First-principles data

At the r2SCAN level, Mo substituting for Sn in α-PbO2-type SnO2 (space group Pbcn) (1 in 8) shows a net spin magnetic moment per cell of 2 μB and a highest spin magnetic moment among all atomic sites of 1.229 μB.
According to PBEsol+SOC, a neutral Ti-on-Ge antisite in TiIrCoGe (space group I-4m2) (32-atom cell) (remark: doubtful: the moment doesn't fit the electron count, so bands are partly filled on this k-mesh) has a net spin magnetic moment per cell of 0.862 μB, a highest spin magnetic moment among all atomic sites of 0.221 μB and a maximum absolute local orbital moment of 0.009 μB.
According to r2SCAN, a neutral Sc vacancy defect in orthorhombic SrSc$_2$O$_4$ (strontium scandate) (space group Cmcm) (42-atom supercell) has a net spin magnetic moment per cell of 3 μB and a highest spin magnetic moment among all atomic sites of 0.804 μB.
According to r2SCAN, Pd incorporated on the Nb sublattice in monoclinic lanthanum niobate (1/4 substitution) has a net spin magnetic moment per cell of 1 μB and a highest spin magnetic moment among all atomic sites of 0.312 μB.